Computed values

amorphous Ga-Zn-O with Ga:Zn = 2:1, Ga atom (bonded to 4 O at 1.83 to 1.87 Å) (the higher in coupling of 2 such), defect-free, quenched sample 5 by r2SCAN (remark: such values missed their lab check; a learned potential made the glass) → ⁷¹Ga QCC (C_Q) 14.1 MHz, η (EFG) 0.47
gaseous Se(NH2)(NHtBu), name: amido(tert-butylamido)selenium by G0W0@ωB97X-D3(BJ)//ωB97X-D3(BJ) → binding energy of occupied level 13, counted from the highest, with levels of like energy grouped 16.7 eV, binding energy of occupied level 14, counted from the highest, with levels of like energy grouped 18.4 eV